| compound | system | theory | remark | log10 of the rate of crossing the barrier in s⁻¹ (from the gas at 1 Torr, per free site, 150 °C) | log10 of the rate of crossing the barrier in s⁻¹ (from the gas at 1 Torr, per free site, 250 °C) | log10 of the rate of crossing the barrier in s⁻¹ (from the gas at 1 Torr, per free site, 350 °C) | log10 of the rate constant of crossing the barrier in s⁻¹ (from the adsorbed state, 150 °C) | log10 of the rate constant of crossing the barrier in s⁻¹ (from the adsorbed state, 250 °C) | log10 of the rate constant of crossing the barrier in s⁻¹ (from the adsorbed state, 350 °C) |
|---|---|---|---|---|---|---|---|---|---|
| amorphous SiO2 with 4.1×10¹⁴ F atoms/cm² | ligand transfer F* + HCl → Cl* + HF, which hands Cl to a top Si atom (originally bonded to 3 O and 1 F), surface area of 1.45 nm² per cell | transition-state theory on r2SCAN+rVV10 | this method missed its lab check on barriers; one patch of a glass that a learned potential made | -16.0 | -12.4 | -9.9 | -9.7 | -5.6 | -2.8 |